DFT results

| crystal | symmetry | functional | density [g/cm³] | energy above competing phases [meV/atom] | cohesive energy [eV/atom] | experiment |
|---|---|---|---|---|---|---|
| scheelite-type ScVO4 | I41/a | r2SCAN | 4.25 | 24 | 6.46 | ScVO4 (I41/amd): density = 3600 kg/m³ |